Computed values

crystal	symmetry	system	method	remark	result
niobium diselenide	P-6m2, #187	La(Nb) (site 1 of 3), 1 of 12 replaced	rVV10	-	lattice constant a 3.579 Å; lattice constant c 25.43 Å; mean distance from the doped site to its 6 nearest neighbours 2.948 Å; change in volume per atom 3.852 %
V7Ru5	Cmmm, #65	-	PET-MAD-S 1.6 (machine-learned potential)	without LO-TO splitting	top optical phonon 296 cm-1
Zr2CoNi3Si4	P-4m2, #115	-	LDA	-	density of states within about 0.4 eV of the Fermi level 0.501 states/eV per atom
ZrIr2Pt	P4/mmm	neutral Pt vacancy, 32-atom cell, from the pure elements	PET-OMAD-S (machine-learned potential)	-	defect formation energy 3.09 eV
MgTiCu4	P4/mmm, #123	neutral Mg(Ti), 24-atom host supercell, chemical potentials taken from the elemental phases	r2SCAN	-	defect formation energy 0.22 eV
ScMnSi	P4/nmm, #129	-	r2SCAN	-	transverse speed of sound in a polycrystal 4.197 km/s; elastic Debye temperature 547.7 K
Ca4GeSe5	I4, #79	-	revTPSS	doubtful: it includes the strain energy of another functional's geometry	energy of formation -1.75 eV/atom
RbHgF2Br	P21/m	-	SCAN+rVV10	doubtful: it includes the strain energy of another functional's geometry	energy of formation -1.84 eV/atom
MgNi5	Cmmm, #65	(0 1 0)-oriented surface, d_slab = 10.7 Å	r2SCAN	-	surface energy 2.54 J/m2
LaCu5	F-43m	neutral H interstitial, 24-atom cell	HSE06	-	density of states within about 0.4 eV of the Fermi level 0.336 states/eV per atom
Zr5N5O2	C2/m, #12	neutral V(O), periodic cell with 36 atoms	BLYP	-	density of states within about 0.4 eV of the Fermi level 0.179 states/eV per atom
Al3BN2P2	P3m1, #156	(11-20)-oriented surface, d_slab = 8.2 Å	HSE06	doubtful: it includes the strain energy of another functional's geometry	surface energy 0.56 J/m2
Sc2SiTe	R-3m	-	PET-MAD-S 1.6 (machine-learned potential)	without LO-TO splitting	top optical phonon 319 cm-1
Zr5Ga2C3	C2/m, #12	-	r²SCAN+D3(BJ)-ATM	-	density of states within about 0.4 eV of the Fermi level 0.295 states/eV per atom
ZrPd2In	-	(110) film, thickness ~7 Å, Pb replacing the outermost In atoms	LDA	doubtful	density of states within about 0.2 eV of the Fermi level 0.585 states/eV per atom
Mg2CoH5	P4/nmm	Fe substituting for Co, 1 in 8	r2SCAN	-	computed gap between filled and empty levels 0.167 eV